rVV10 run on Ti2TaW2Mo4 (C2/m), (100) surface, 12.7 Å film finished: work function = 4.46 eV